Crystal; Case; Functional; Remark; Result
clean Cu(111); "bis(ethylcyclopentadienyl)ruthenium adsorbed on a full inhibitor layer of 1,3-dimethylimidazol-2-ylidene (bound by IMe → C5H7N2* + ½ H2; 3.4 per nm²), 1.48 nm² surface unit cell"; transition-state theory on r2SCAN+rVV10; "not checked against measurements; with estimated vibrations"; "Arrhenius desorption activation energy of the intact molecule at 250 °C 0.62 eV; lg(A/s⁻¹) for desorption of the undissociated molecule, T = 250 °C 18.2; log10 of the molecular desorption rate constant in s⁻¹ at 150 °C 10.8; log10 of the molecular desorption rate constant in s⁻¹ at 250 °C 12.3"
amorphous WO₃, OH coverage 4.1 nm⁻² (native WOx model); MoO2Cl2 adsorbed, 1.46 nm² surface unit cell; transition-state theory on rev-vdW-DF2//r2SCAN+rVV10; "not checked against measurements; one patch of a glass that a learned potential made"; "Arrhenius desorption activation energy of the intact molecule at 250 °C 0.43 eV; log10 of the molecular desorption rate constant in s⁻¹ at 150 °C 11.8; log10 of the molecular desorption rate constant in s⁻¹ at 250 °C 12.8"
clean W(110); "MoCl5 adsorbed on a full inhibitor layer of ethanethiol (bound by EtSH → C2H5S* + ½ H2; 6.1 per nm²), less one molecule per cell,, 1.48 nm² surface unit cell"; transition-state theory on r2SCAN+rVV10; "not checked against measurements; the inhibitors move aside, over an unknown barrier; with estimated vibrations"; "Arrhenius desorption activation energy of the intact molecule at 400 °C 4.29 eV; lg(A/s⁻¹) for desorption of the undissociated molecule, T = 400 °C 18.7; log10 of the molecular desorption rate constant in s⁻¹ at 250 °C -22.6; log10 of the molecular desorption rate constant in s⁻¹ at 400 °C -13.4; log10 of the molecular desorption rate constant in s⁻¹ at 550 °C -7.6"
pristine C54-TiSi₂(001); "MoO2Cl2 adsorbed on a full inhibitor layer of 3-hexyne (bound by hexyne → C6H9* + H*; 2.6 per nm²), 1.57 nm² surface unit cell"; transition-state theory on optB88-vdW//r2SCAN+rVV10; "not checked against measurements; the slab has a lower form; with estimated vibrations"; "Arrhenius desorption activation energy of the intact molecule at 400 °C 2.88 eV; log10 of the molecular desorption rate constant in s⁻¹ at 250 °C -8.6; log10 of the molecular desorption rate constant in s⁻¹ at 400 °C -2.3; log10 of the molecular desorption rate constant in s⁻¹ at 550 °C 1.6"
amorphous HfO₂ with 6.7 OH/nm²; "HfCl4 adsorbed on a full inhibitor layer of ethanol (bound by EtOH + OH* → C2H5O* + H2O; 5.9 per nm²), less one molecule per cell,, 1.19 nm² surface unit cell"; transition-state theory on rev-vdW-DF2//r2SCAN+rVV10; "not checked against measurements; it binds more strongly between the inhibitors; one patch of a glass that a learned potential made; rates may be too high at low temperature; with estimated vibrations"; "Arrhenius desorption activation energy of the intact molecule at 250 °C 0.40 eV; log10 of the molecular desorption rate constant in s⁻¹ at 150 °C 11.6; log10 of the molecular desorption rate constant in s⁻¹ at 250 °C 12.6"
a-Si₃N₄ with an areal density of 4.3 per nm² for NH₂ and 4.3 per nm² for NH; bis(dimethylamino)dimethylsilane adsorbed, 1.16 nm² surface unit cell; transition-state theory on optB88-vdW//r2SCAN+rVV10; "not checked against measurements; one patch of a glass that a learned potential made; the slab has a lower form"; "Arrhenius desorption activation energy of the intact molecule at 250 °C 0.81 eV; log10 of the molecular desorption rate constant in s⁻¹ at 150 °C 8.6; log10 of the molecular desorption rate constant in s⁻¹ at 250 °C 10.4; log10 of the molecular desorption rate constant in s⁻¹ at 350 °C 11.7; log10 of the molecular desorption rate constant in s⁻¹ at 450 °C 12.5"
methylated amorphous SiO₂ with 2.8 Si-CH₃/nm² and 1.4 OH/nm² (model of SiOCH); "RuO4 adsorbed on a full inhibitor layer of acetic acid (bound by AcOH + OH* → C2H3O2* + H2O; 0.7 per nm²), 1.45 nm² surface unit cell"; transition-state theory on rev-vdW-DF2//r2SCAN+rVV10; "not checked against measurements; one patch of a glass that a learned potential made; the slab may have a lower form; with estimated vibrations"; "Arrhenius desorption activation energy of the intact molecule at 250 °C 0.35 eV; log10 of the molecular desorption rate constant in s⁻¹ at 150 °C 11.3; log10 of the molecular desorption rate constant in s⁻¹ at 250 °C 12.1; log10 of the molecular desorption rate constant in s⁻¹ at 350 °C 12.6"
amorphous Al₂O₃ with 7.2 OH/nm²; "GaCl3 adsorbed on a full inhibitor layer of (dimethylamino)trimethylsilane (bound by SiMe3(NMe2) + H* → SiC3H9* + C2H7N; 2.7 per nm²), less one molecule per cell,, 1.11 nm² surface unit cell"; transition-state theory on ωB97M-V//r2SCAN+rVV10; "not checked against measurements; one patch of a glass that a learned potential made; the slab has a lower form; with estimated vibrations"; "Arrhenius desorption activation energy of the intact molecule at 250 °C 2.10 eV; log10 of the molecular desorption rate constant in s⁻¹ at 150 °C -6.6; log10 of the molecular desorption rate constant in s⁻¹ at 250 °C -1.8; log10 of the molecular desorption rate constant in s⁻¹ at 350 °C 1.5"